When a neutral Pt vacancy in PtGe2 (Pnnm) (24-atom cell) is calculated with WC, the density of states within about 0.4 eV of the Fermi level is 0.388 states/eV per atom. When rock-salt HfC (Fm-3m) is calculated with r²SCAN (remark: doubtful), the density of states within about 0.4 eV of the Fermi level is 0.119 states/eV per atom. When V_P^{0} in tetragonal LaNi2P2 (No. 139) (calculated in a cell of 25 atoms) is calculated with GGA-PBEsol, the density of states within about 0.4 eV of the Fermi level is 0.533 states/eV per atom. We ran GGA-PBE on a neutral Ni-on-Hf antisite in HfPdNi2Ge2 (P4mm) (24-atom cell) and found that its density of states within about 0.4 eV of the Fermi level is 0.713 states/eV per atom.